reaction MoH(EtCp)2* → MoH(EtCp)* + (EtCp)* on Mo(110) | r2SCAN+rVV10//rev-vdW-DF2 (remark: the same calculation in rev-vdW-DF2 missed its lab check) | intrinsic activation energy of the surface step, from the adsorbed reactant 0.31 eV
the reaction CCHCHCCCHO* → CCHCHCCCO* + H* on Ir(211) | rev-vdW-DF2 (remark: this method missed its lab check) | intrinsic activation energy of the surface step, from the adsorbed reactant 0.78 eV
reaction Al(Me-amd)* → Al* + Me-amd* on Rh(111), Me-amd: N,N'-dimethylacetamidinate | r2SCAN+rVV10//rev-vdW-DF2 (remark: the same calculation in rev-vdW-DF2 missed its lab check; the slab's lower magnetic state isn't used) | intrinsic activation energy of the surface step, from the adsorbed reactant 0.75 eV
ring-to-chain isomerization of adsorbed C6 on Ru(10-15), chain-C6: a chain of bare carbon atoms, ring-C6: a ring of bare carbon atoms | optB88-vdW//rev-vdW-DF2 (remark: the same calculation in rev-vdW-DF2 missed its lab check) | intrinsic activation energy of the surface step, from the adsorbed reactant 0.41 eV
AlBr<sub>2</sub>Cl* → AlBr<sub>2</sub>* + Cl* on Al/Sc-terminated Al<sub>3</sub>Sc(111) | optB88-vdW//rev-vdW-DF2 (remark: the same calculation in rev-vdW-DF2 missed its lab check) | intrinsic activation energy of the surface step, from the adsorbed reactant 0.21 eV | E<sub>a</sub>,app (from the gas-phase reactant) -1.82 eV
loss of one O atom from adsorbed CO<sub>2</sub> to the surface, forming CO* and O*, on Al-terminated Al<sub>3</sub>Ti(110) | optB88-vdW//rev-vdW-DF2 (remark: the same calculation in rev-vdW-DF2 missed its lab check) | intrinsic activation energy of the surface step, from the adsorbed reactant 0.06 eV | E<sub>a</sub>,app (from the gas-phase reactant) -0.83 eV
dissociation of adsorbed MoO(NH<sub>2</sub>)Cl<sub>4</sub> into adsorbed MoO(NH)Cl<sub>4</sub> and H on Mo/N-terminated β-Mo<sub>2</sub>N(001) | rev-vdW-DF2 (remark: this method missed its lab check) | intrinsic activation energy of the surface step, from the adsorbed reactant 1.19 eV
the reaction SiClF* → SiCl* + F* on Si-terminated hexagonal MoSi2(10-11) | optB88-vdW//rev-vdW-DF2 (remark: the same calculation in rev-vdW-DF2 missed its lab check) | intrinsic activation energy of the surface step, from the adsorbed reactant 0.42 eV